Calculated properties

According to DFT (r2SCAN), tetragonal Pt₂TiMgSr [I4̄m2] has an a of 4.293 Å and a c-axis length of 11.46 Å. At the DFT (r2SCAN) level, Mg2Cr3GaS8 [R-3m] (remark: not the ground state) shows an a of 7.217 Å and a c-axis length of 17.69 Å. According to DFT (r2SCAN), hexagonal Al₃Co [P6₃/mmc] has an a of 4.116 Å, a c-axis length of 7.500 Å, a density of 4.222 g/cm3, a mean nearest-neighbour distance of 2.416 Å and a shortest interatomic contact of 2.376 Å. At the DFT (r2SCAN) level, substitutional Ag on the Cu site (AgCu) in quadruple perovskite Cu₃Fe₄SrO₁₂ [Im3̄] (sublattice concentration 1/6) (remark: doubtful) shows an a of 7.319 Å, an average distance from the impurity site to the 4 nearest atoms of 2.024 Å and a relative variation of the volume per atom of 1.618 %.